Ba2HgO2Br2 in C2/m, (010) surface, 8.5 Å film; DFT-PBEsol; calculated smallest valence-to-conduction band gap at the same k-point: 3.187 eV
SrMgHfPt2 in I-4m2; PET-OMAD-S (machine-learned potential); enthalpy of formation: -0.8 eV per atom
Ga5P3Sb2 in Imm2; DFT-r2SCAN; unit-cell parameter a: 4.043 Å; unit-cell edge length b: 20.30 Å; length of lattice vector c: 5.691 Å
Sc4SbTeSe2 in P2/m; DFT-PBEsol; Debye temperature ΘD from the average sound velocity: 332.0 K
A15 Nb3Ge in Pm-3n, Sn substituting for Nb, 1 in 24; DFT-HSE06 (remark: doubtful: it includes the strain energy of another functional's geometry); substitution energy E_sub: 0.1 eV
alpha-ZrNCl in Pmmn, sheet, 2 layers; r2SCAN+D3(BJ); me*: 0.37 m_e
Si9C in I-4, neutral Si vacancy (V_Si) (site 1 of 3), supercell of 30 atoms, under silicon-rich conditions; DFT-r2SCAN; defect formation energy: 3.6 eV
La3Pt2NiZn3 in P-62m; DFT-r2SCAN; unit-cell parameter a: 7.433 Å; length of lattice vector c: 3.991 Å
HfNb6MoN8 in Pmm2, Ta substituting for Nb (site 3 of 6), 1 in 12; DFT-HSE06; density of electronic states g(E) within roughly 0.4 eV on either side of the Fermi level: 0.160 states/eV per atom
HfRh3Ge2 in P63/mmc, (10-10) surface, 11.0 Å film; mTASK; density of electronic states g(E) within roughly 0.2 eV on either side of the Fermi level: 0.324 states/eV per atom
In2TeS4 in I4/m; DFT-r2SCAN; unit-cell parameter a: 7.419 Å; length of lattice vector c: 6.797 Å; mass density: 4.309 g cm⁻³; nearest-neighbor distance averaged over all atoms: 2.529 Å; shortest interatomic distance: 2.499 Å
Ti6Pb2O in P-3m1; PBEsol+DMFT; maximum long-time d-shell magnetic moment in the paramagnetic phase: 0.316 Bohr magnetons; largest equal-time local magnetic moment of any d shell: 1.678 Bohr magnetons
Pb4S3Se in Cmmm, neutral S-on-Pb antisite (S_Pb) (next to 4 S and 2 Se), 32-atom supercell; DFT-HSE06; calculated width of the largest electronic gap close to EF: 0.847 eV; calculated energy gap between occupied and unoccupied states: 0.847 eV
TiRhSi in Pnma, (100) facet, t_film = 12.4 Å; DFT-PBEsol; E_vac − EF: 3.5 eV
SrRuGe3 in P6_3/mmc; rev-vdW-DF2 (remark: doubtful: it includes the strain energy of another functional's geometry); enthalpy of formation: -0.3 eV per atom
Gd3FeAlS7 in P6_3, neutral Fe self-interstitial (Fe_i), 24-atom supercell; DFT-PBEsol; greatest distance moved by any host atom: 0.324 Å
Ir2BiAsS2 in P2_1; DFT-r2SCAN; K0: 152 GPa
W2Se3Te, atomically thin sheet; DFT-HSE06; unit-cell parameter a: 3.310 Å; unit-cell edge length b: 6.049 Å; vertical distance between the top and bottom atoms: 3.721 Å
rutile germanium oxide in P4_2/mnm, substitutional Pt on the Ge site (Pt_Ge), 1 out of 8; HISS; calculated width of the largest electronic gap close to EF: 5.035 eV; calculated energy gap between occupied and unoccupied states: 5.035 eV [experiment: undoped GeO2 (rutile, P42/mnm): band gap = 4.6 eV]
RbSbS2 in P-1; PET-OMat-S (machine-learned potential); K0: 14 GPa
TaIrSi in Pnma; TASK; density of electronic states g(E) within roughly 0.4 eV on either side of the Fermi level: 0.223 states/eV per atom
Pb4Cd2TeSSe4 in C2; DFT-PBEsol (remark: doubtful: it relaxed to a cell whose proportions differ from the given one's by over 8%); enthalpy of formation: -0.5 eV per atom
CrB-type zirconium monosilicide; DFT-PBEsol; density of electronic states g(E) within roughly 0.4 eV on either side of the Fermi level: 0.336 states/eV per atom
La6P5S in C2/m; DFT-PBEsol; density of electronic states g(E) within roughly 0.4 eV on either side of the Fermi level: 0.207 states/eV per atom; Voigt–Reuss–Hill shear modulus: 47.27 GPa; E_Hill: 118.6 GPa; ν_VRH: 0.255; vL (polycrystal): 5.179 km/s; transverse acoustic velocity vT in polycrystalline form: 2.971 km/s